{"compound": "CaRuBi2O8", "space_group": "P2/m, No. 10", "system": "neutral Bi vacancy, 24 atoms per supercell, pure elements as reference", "method": "DFT (r2SCAN)", "E_f [eV]": 5.86}